Computed values

Compound, Space group, Case, Functional, Remark, Result
orthorhombic YCo2RhSi2(011) surface, Imma, Y termination above 2 Co, r²SCAN, -, work function 4.0 eV
orthorhombic GeSbS, Pnna, -, r2SCAN+rVV10, -, exfoliation energy 14.4 meV/Å²; exfoliation energy 66 meV/atom; exfoliation energy from a better stacking 15.2 meV/Å²; layer ionisation energy 5.91 eV
monoclinic Sc3AsTe(100) surface, P21/m, Sc termination above Te, r²SCAN, -, tensile surface stress averaged over directions 0.3 N/m
orthorhombic ZnSe2O5, Pbcn, -, r2SCAN with HSE06 band edges, -, p type limit above valence band 0.94 eV; n type limit below conduction band 1.84 eV
AgC2O2, P21/c, -, r2SCAN+rVV10, -, nearest neighbours (C–O) 1.25 Å; nearest neighbours (Ag–O) 2.34 Å
orthorhombic Ti6GaC4, Cmcm, "neutral vacant Ga site, Ga-rich", r²SCAN, -, unrelaxed formation energy 2.79 eV
triclinic MgS2O7, P-1, "vacant Mg site, site 1a at 0 0 0", r2SCAN with HSE06 band edges, further charges may be stable, transition level above valence band (-1/-2) 3.15 eV; transition level below conduction band (-1/-2) 4.72 eV
α-quartz SiO2, P3221, As–As complex (As_Si–As_Si), PBE0, the host may rearrange around As_Si–As_Si(0); the host may rearrange around As_Si–As_Si(-2), transition level above valence band (0/-2) 5.52 eV
T-YTaO4, I41/a, O-site Cl, r2SCAN with HSE06 band edges, further charges may be stable, emission width at 300 K (hole capture at charge 0) 0.66 eV
tetragonal Be2SnSiAs4(101) surface, I-4, "Be termination above As and Sn, from the bulk band edges", HSE06, -, ionization energy 5.3 eV
cubic perovskite BaNbO3, Pm-3m, -, r²SCAN, -, energy of formation -3.1 eV/atom
trigonal SiC, P3m1, -, r2SCAN with HSE06 band edges, -, p type limit above valence band -0.68 eV; n type limit below conduction band -1.80 eV